DFT results

According to hybrid DFT (HSE06), GaMn2W (110) (Fm-3m, cubic) (4.1 Å thick layer) (remark: doubtful) has a work function Φ of 4.70 eV.
According to DFT (r2SCAN), a Cd(Zn) center (12-fold site) in Zn3Ti3N (Fd-3m, cubic) (1 out of 12) has a density of states within about 0.4 eV of the Fermi energy of 0.681 states/eV per atom.
At the DFT (r2SCAN) level, the (100) surface of Mg4ZnIn5 (P-1) (10.1 Å film) shows a surface energy of 0.58 J/m2.
At the hybrid DFT (HSE06) level, a Li(Pd) center in Pd2PtMg3 (P4/mmm, tetragonal) (doped with 12.5% lithium) shows a density of states within about 0.4 eV of the Fermi energy of 0.256 states/eV per atom.
At the HISS level, Zn2CdO3 (010) (Cc, monoclinic) (5.0 Å thick layer) shows an ionisation energy of 6.61 eV.
At the DFT-PBEsol level, TiLi2KCsSe4 (P2, monoclinic) shows a hole conductivity effective mass (directional harmonic mean) of 0.898 m0, a median energy of optical excitations of 5.199 eV and an E_mix (ref. K2Li2TiSe4 and Cs2Li2TiSe4, both C222) of 2.654 meV atom⁻¹.
At the DFT (LDA) level, GaIr2W (P4/mmm, tetragonal) shows a density of states within about 0.2 eV of the Fermi energy of 0.370 states/eV per atom and a mean Fermi velocity ⟨v_F⟩ of 6.520 10⁵ m/s.
According to DFT (r2SCAN), the (110) surface of Sc5IrPt4 (P4/mmm) (9.3 Å film) has a density of states within about 0.2 eV of the Fermi energy of 0.432 states/eV per atom.
At the rev-vdW-DF2 level, a neutral Sb(Pd) center in Cu4PdSb (F-43m, cubic) (relative to the pure elements, supercell of 24 atoms) (remark: doubtful: it includes the strain energy of another functional's geometry) shows an E_f of 1.17 eV.
At the HSE03 level, half-Heusler BiPdYb shows a density of states within about 0.4 eV of the Fermi energy of 1.339 states/eV per atom.
At the vdW-DF3-opt2 level, a Cd(Al) center in Al3Pd2Y (P6/mmm, hexagonal) (1 out of 18) shows a density of states within about 0.4 eV of the Fermi energy of 0.438 states/eV per atom.
At the DFT (r2SCAN) level, a Co(Nb) center in niobium pentoxide (Nb2O5) (P-1, triclinic) (1 out of 8) shows a net magnetic moment of the simulation cell (spin only) of 4 μ_B and a largest single-site spin moment (m_max) of 2.230 μ_B.
At the DFT-PBEsol level, Pt2TaMg (110) (P4/mmm, tetragonal) (6.1 Å thick layer) shows a surface energy of 2.12 J/m2.
According to DFT (r2SCAN), HfGaS (P4/nmm) has a density of states within about 0.4 eV of the Fermi energy of 0.329 states/eV per atom.
At the PBEsol+DMFT level, MnCaF6 (010) (C2/m, monoclinic) (5.7 Å thick layer) shows a highest long-lived on-site d-electron moment in the paramagnetic (PM) phase of 2.936 μ_B and a largest instantaneous d-electron local moment of 3.088 μ_B.
According to hybrid DFT (HSE06), CuY3SiS7 (P63, hexagonal) has an enthalpy of formation of -1.74 eV per atom.
According to DFT (r2SCAN), a neutral Ga(Hf) center (site 1 of 2) in SnGaHf4N2 (P-6m2, hexagonal) (calculated in a cell of 32 atoms) has an average displacement of first-nearest-neighbor atoms away from the defect site of 0.161 Å and a largest atomic shift in the host crystal of 0.169 Å.
At the MACE-MPA-0 (machine-learned potential) level, a neutral Nb(W) center in WNbTiN3 (P3m1, trigonal) (relative to the pure elements, supercell of 24 atoms) shows an E_f of -1.13 eV.
At the hybrid DFT (HSE06) level, GaAlBAs3 (Imm2) shows a V/N of 19.6 Å3/atom.
At the DFT-PBEsol level, the (100) surface of Ba2TbNbO6 (I4/m) (11.9 Å film) shows an average nearest-neighbor distance ⟨d_NN⟩ of 2.113 Å, a film thickness (nucleus to nucleus) of 10.91 Å and a minimum interatomic distance of 1.835 Å.
According to DFT (r2SCAN), Ca2IrRh3 (R-3m) has a cell length a of 5.344 Å, a c-axis length of 12.89 Å, a density ρ of 9.082 g/cm3, an average nearest-neighbor distance ⟨d_NN⟩ of 2.792 Å and a mean interatomic distance between calcium and its 16 nearest neighbouring atoms of 3.152 Å.
According to DFT (LDA), the (11-20) surface of CdInAsS (R3m) (8.5 Å film) has an electron affinity of 4.45 eV.
According to DFT (r2SCAN), As substituting for Ge (next to 1 Ge, 1 Si and 2 Sn) in Si3Ge2Sn (Cm) (1 in 12) has a cell length a of 13.37 Å, a unit cell dimension b of 4.012 Å, a c-axis length of 5.723 Å, an average bond length at the dopant site (4 nearest neighbors) of 2.561 Å and a ΔV/V (per-atom volumes) of -0.061 %.
According to DFT (r2SCAN), a neutral Rb(Fr) center in MnRbFrF6 (F-43m, cubic) (relative to the pure elements, supercell of 36 atoms) has an E_f of -0.16 eV.